First-principles data

* Li6P2Te7Se (space group Pm, #6): DFT-PBEsol effective mass of electrons 0.58 mₑ